formula; case; method; result
gas-phase Ir(CH2CHCH2)(CO)2 + H2O → IrH(CH2CHCH2)(OH)(CO)2 oxidative addition transition state; singlet reaction channel; ωB97X-D3(BJ); "O-H distance (breaking bond) 1.42 Å; O-H Mayer bond order (breaking bond) 0.33; Ir-O distance (forming bond) 2.19 Å; Ir-O Mayer bond order (forming bond) 0.47; Ir-H distance (forming bond) 1.64 Å; Ir-H Mayer bond order (forming bond) 0.60"
gas-phase RuCl2(CO)2 + H2O → RuH(OH)Cl2(CO)2 oxidative addition transition state; singlet reaction channel; ωB97X-D3(BJ); "O-H distance (breaking bond) 1.58 Å; O-H Mayer bond order (breaking bond) 0.23; Ru-O distance (forming bond) 1.97 Å; Ru-O Mayer bond order (forming bond) 0.76; Ru-H distance (forming bond) 1.58 Å; Ru-H Mayer bond order (forming bond) 0.67"
gas-phase Ru(CH2CHCH2)2 + H2O → RuH(CH2CHCH2)2(OH) oxidative addition transition state; singlet reaction channel; ωB97X-D3(BJ); "O-H distance (breaking bond) 1.50 Å; O-H Mayer bond order (breaking bond) 0.30; Ru-O distance (forming bond) 2.11 Å; Ru-O Mayer bond order (forming bond) 0.54; Ru-H distance (forming bond) 1.56 Å; Ru-H Mayer bond order (forming bond) 0.63"
transition state of the gas-phase oxidative addition Rh(MeCp) + CH3OH → RhH(CH3O)(MeCp); along the triplet reaction path; ωB97X-D3(BJ); "O-H distance (breaking bond) 1.46 Å; O-H Mayer bond order (breaking bond) 0.33; Rh-O distance (forming bond) 2.02 Å; Rh-O Mayer bond order (forming bond) 0.53; Rh-H distance (forming bond) 1.59 Å; Rh-H Mayer bond order (forming bond) 0.62"
reactant complex of the gas-phase oxidative addition Pt(acac)2 + CH3OH → PtH(CH3O)(acac)2; "singlet; acac: acetylacetonate"; ωB97X-D3(BJ); "O-H distance (bond that the reaction breaks) 0.97 Å; O-H Mayer bond order (bond that the reaction breaks) 0.95; Pt-O distance (bond that the reaction forms) 3.97 Å; Pt-O Mayer bond order (bond that the reaction forms) 0.00; Pt-H distance (bond that the reaction forms) 3.20 Å; Pt-H Mayer bond order (bond that the reaction forms) 0.00"
transition state of the gas-phase oxidative addition Rh(EtCp) + CH3OH → RhH(CH3O)(EtCp); singlet reaction channel; ωB97X-D3(BJ); "O-H distance (breaking bond) 1.29 Å; O-H Mayer bond order (breaking bond) 0.41; Rh-O distance (forming bond) 2.10 Å; Rh-O Mayer bond order (forming bond) 0.38; Rh-H distance (forming bond) 1.63 Å; Rh-H Mayer bond order (forming bond) 0.55"